First-principles data

## orthorhombic perovskite KNbO3, +1% uniaxial strain parallel to [100]
PBE results
longest O bond length in the first coordination shell: 2.023 Å
⟨ε_⊥⟩: -0.410 %

## InGa3O6 (space group Cm, #8), -2% uniaxial strain parallel to [100]
PBE results
longest O bond length in the first coordination shell: 2.224 Å
⟨ε_⊥⟩: 0.584 %

## TiHfO4 (space group Cmmm), +0.8% biaxial strain in the (001) plane
PBEsol results
longest O bond length in the first coordination shell: 2.106 Å
strain along the (001) plane normal: -0.508 %

## TiVO4 (space group Cmmm, #65), biaxial ε_∥ = +0.8%, (100) plane
PBEsol results
longest O bond length in the first coordination shell: 2.014 Å
strain along the (100) plane normal: -0.297 %

## GeSiO4 (space group Cmmm, #65), +1% uniaxial strain parallel to [100]
PBE results
longest O bond length in the first coordination shell: 1.961 Å
⟨ε_⊥⟩: -0.108 %

## Ti3SiO8 (space group Cmmm)
PBEsol results
longest O bond length in the first coordination shell: 1.978 Å

## ZrTi3O8 (space group C222), -2.4% biaxial strain in the (100) plane
PBEsol results
longest O bond length in the first coordination shell: 2.094 Å
strain along the (100) plane normal: 2.768 %

## BaBiO2Cl (space group Cmcm, #63), biaxial ε_∥ = -1%, (001) plane
LDA results
longest O bond length in the first coordination shell: 2.175 Å
strain along the (001) plane normal: 0.457 %

## sillimanite (Al2SiO5) (space group Pnma, #62), biaxial ε_∥ = -1.5%, (100) plane
PBEsol results
longest O bond length in the first coordination shell: 1.958 Å
strain along the (100) plane normal: 1.566 %

## MnZnTiO4 (space group Imma, #74), -0.75% uniaxial strain parallel to [001]
PBE results
longest O bond length in the first coordination shell: 2.233 Å
⟨ε_⊥⟩: 0.249 %

## Na3Cu5O4 (space group Cm), -1.6% biaxial strain in the (001) plane
PBEsol results
longest O bond length in the first coordination shell: 1.856 Å

## Sn2OF2 (space group C2/m, #12), biaxial ε_∥ = +1%, (001) plane
rev-vdW-DF2 results
longest O bond length in the first coordination shell: 2.126 Å
strain along the (001) plane normal: -0.737 %

## alpha-Hg2MoO4, +1.6% uniaxial strain parallel to [001]
r2SCAN+rVV10 results
longest O bond length in the first coordination shell: 1.902 Å
⟨ε_⊥⟩: -0.581 %

## HfTiO2S2 (space group Cmmm), at 12 GPa
PBEsol results
longest O bond length in the first coordination shell: 2.059 Å
volume change: -6.689 %

## TaNb2AsO10 (space group Pm, #6), under 2.5 GPa
PBE results
longest O bond length in the first coordination shell: 1.936 Å
volume change: -10.47 %

## Ba3B6Ge2O16 (space group P-1, #2)
PBEsol results
longest O bond length in the first coordination shell: 1.506 Å

## baddeleyite-type HfO2, under 12 GPa
PBEsol results
longest O bond length in the first coordination shell: 2.159 Å
volume change: -6.614 %

## MgZn3O4 (space group Pm), at 8 GPa
PBE results
longest O bond length in the first coordination shell: 1.984 Å
volume change: -5.479 %

## Cu2TlSe2O10 (space group C2/m, #12), biaxial ε_∥ = +1.5%, (001) plane
PBEsol results
longest O bond length in the first coordination shell: 1.878 Å

## HfZr3O8 (space group Amm2, #38), under 10 GPa
PBE results
longest O bond length in the first coordination shell: 2.079 Å
volume change: -5.148 %

## TiSi2O6 (space group C2, #5), under 5 GPa
PBE results
longest O bond length in the first coordination shell: 1.810 Å
volume change: -15.40 %

## CsGaOSe (space group Pmm2, #25)
PBEsol results
longest O bond length in the first coordination shell: 1.955 Å

## SrTiO2Se (space group Pmm2)
LDA results
longest O bond length in the first coordination shell: 1.913 Å

## SnSi3O8 (space group Fmm2, #42), under 4 GPa
PBE results
longest O bond length in the first coordination shell: 1.634 Å
volume change: -4.300 %